DFT results

With PBEsol, we obtain for BaSr2CrF8(110) surface (P-1) (d_slab = 10.6 Å) a surface energy of 0.3 J/m². Calculations on the (001) surface of Y2InN (Cmcm) (4.8 Å film) with r2SCAN yield a surface energy of 1.0 J/m². Calculations on BaMg2AuAg(100) surface (I4mm) (d_slab = 4.5 Å) with PET-OMAD-S (machine-learned potential) yield a surface energy of 0.7 J/m². With r2SCAN, we obtain for the (101) surface of MgZr3Co2 (P4/mmm) (11.8 Å film) (remark: doubtful: it includes the strain energy of another functional's geometry) a surface energy of 1.9 J/m². Calculations on the (100) surface of TiTa (P4/nmm) (14.7 Å film) with HSE06 (remark: doubtful: it includes the strain energy of another functional's geometry) yield a surface energy of 2.0 J/m². With r2SCAN+rVV10, we obtain for the (11-20) surface of Hg3ZnSe2Te2 (R3m) (8.8 Å film) (remark: doubtful: it includes the strain energy of another functional's geometry) a surface energy of 0.2 J/m². Calculations on the (11-20) surface of CsRbY2Se4 (P-6m2) (8.4 Å film) with HSE06 yield a surface energy of 0.5 J/m². With PET-OMAD-S (machine-learned potential), we obtain for Nb6VPt(100) surface (I4/mmm) (d_slab = 11.4 Å) a surface energy of 2.2 J/m². With r2SCAN, we obtain for PtCu2(11-20) surface (P-3m1) (d_slab = 6.7 Å) a surface energy of 1.9 J/m². Calculations on ReTe2(001) surface (Pa-3) (d_slab = 9.8 Å) with r2SCAN yield a surface energy of 0.6 J/m². With LDA, we obtain for the (10-10) surface of Sc3Ru2IrAl3 (P-62m) (11.7 Å film) (remark: doubtful: it includes the strain energy of another functional's geometry) a surface energy of 1.8 J/m². With PBEsol, we obtain for YFeF6(001) surface (Fm-3m) (d_slab = 4.1 Å) a surface energy of 0.7 J/m². With r2SCAN, we obtain for RaPo(001) surface (Fm-3m) (d_slab = 14.6 Å) a surface energy of 0.3 J/m². Calculations on the (010) surface of CdHg2Se3 (Cc) (19.5 Å film) with PBEsol yield a surface energy of 0.3 J/m². With PET-OMat-S (machine-learned potential), we obtain for Dy2Pd2Cd(100) surface (P4/mbm) (d_slab = 3.8 Å) a surface energy of 1.1 J/m². Calculations on Y2PtAl(110) surface (P4/mmm) (d_slab = 12.5 Å) with SG4 (remark: doubtful: it includes the strain energy of another functional's geometry) yield a surface energy of 1.3 J/m². With HSE06, we obtain for the (100) surface of HfZrAg (I4mm) (4.8 Å film) (remark: doubtful: it includes the strain energy of another functional's geometry) a surface energy of 1.9 J/m². With HSE12s, we obtain for MnCu3Al6(11-20) surface (P3m1) (d_slab = 8.2 Å) (remark: doubtful: it includes the strain energy of another functional's geometry) a surface energy of 0.9 J/m². Calculations on LiBa2CuP2(11-20) surface (P-6m2) (d_slab = 8.6 Å) with r2SCAN+D3(BJ) yield a surface energy of 0.9 J/m². Calculations on the (100) surface of NbW2Mo4 (Fmmm) (7.9 Å film) with HSE06 (remark: doubtful: it includes the strain energy of another functional's geometry) yield a surface energy of 3.8 J/m². With LDA, we obtain for InGa2AlO6(11-20) surface (R-3) (d_slab = 7.8 Å) (remark: doubtful: it includes the strain energy of another functional's geometry) a surface energy of 1.8 J/m². Calculations on TaNbMoP3(010) surface (Cm) (d_slab = 8.2 Å) with r2SCAN yield a surface energy of 2.6 J/m². Calculations on the (100) surface of NiAgZn4 (C2/m) (4.3 Å film) with PET-OMat-S (machine-learned potential) yield a surface energy of 0.9 J/m². Calculations on Cs3ClBr2(10-10) surface (P-3m1) (d_slab = 8.7 Å) with HSE06 yield a surface energy of 0.2 J/m².